Calculated properties

WSbI (P-6m2) | rev-vdW-DF2 | energy of formation: 0.48 eV/atom